DFT results

Calculations on Ca2TlKBr6 [R3, rhombohedral] (in the unit cell of KTlPb2Br6) with HSE06 yield a theoretical minimum direct energy gap of 5.248 eV and a median ħω of optical transitions of 8.905 eV.
Calculations on Pb2Cd6S7Se [P3m1] with LDA yield a theoretical minimum direct energy gap of 0.776 eV.
Calculations on Rb2Ag2HfTe4 [C2/m] (-1% biaxial strain in the (001) plane) with r2SCAN (remark: doubtful: the gap is so narrow that the bands may be crossed or inverted) yield a theoretical minimum direct energy gap of 0.021 eV.
With LDA, we obtain for C7H3F2N [P21/m, monoclinic] a theoretical minimum direct energy gap of 3.389 eV.
Calculations on RuCaO4 [I41/amd, tetragonal] (-3% biaxial strain parallel to (001)) with HSE06 yield a theoretical minimum direct energy gap of 2.510 eV and a largest atomic spin magnetic moment of 0.787 μB.
With GW (G0W0@PBEsol), we obtain for MgHgTe2 [R3m, rhombohedral] a theoretical minimum direct energy gap of 0.750 eV.
With GW (G0W0@r²SCAN), we obtain for AsS [C2/c, monoclinic] a theoretical minimum direct energy gap of 2.515 eV.
Calculations on C12H8O2S [C2/c, monoclinic] (at p = 0.5 GPa) with r²SCAN+D3(BJ) yield a theoretical minimum direct energy gap of 2.998 eV.